Computed values

Calculations on Ba<sub>2</sub>SrCaSb<sub>2</sub>O (space group Immm, No. 71) (T = 300 K) with r²SCAN+rVV10 yield a phonon thermal conductivity (κ<sub>ph</sub>) of 2.4 W/m·K, a monoisotopic lattice thermal conductivity of 2.4 W/m·K, a lattice thermal conductivity of a polycrystal with 100 nm grains of 1.7 W/m·K, a lattice thermal diffusivity (D<sub>lat</sub>) of 1.9 mm²/s, a C<sub>V</sub> per unit volume of 1.27 MJ/(m³ K) and an anharmonic phonon linewidth as a percentage of phonon frequency (weighted by heat capacity) of 3.9.

Calculations on PdGeS3 (space group C2/m) with r²SCAN+rVV10 and r²SCAN yield a position of the strongest Raman peak of 134 1/cm, an area % of the strongest Raman peak of 18, a Raman scattering efficiency of the most intense mode of 3200 ×10⁻⁹ per cm per sr, a Raman scattering efficiency integrated over the whole spectrum of 18000 ×10⁻⁹ per cm per sr and a ⟨ε<sub>∞</sub>⟩ of 7.17.